Simulation summary

At the the filling of voids (a learned potential's choice of filling) level, MnSrTeO6 (P312) (element: Li) shows a Li atoms taken up per formula unit of 1. According to the filling of voids (a learned potential's choice of filling), manganese(III) fluoride (C2221) (element: Li) has a Li atoms taken up per formula unit of 0.5. According to the filling of voids (a learned potential's choice of filling), GeVO4 (I41md) (element: Li) has a Li atoms taken up per formula unit of 1. According to the filling of voids (a learned potential's choice of filling), Ni2BaGe2O8 (P-1) (element: Li) has a Li atoms taken up per formula unit of 2.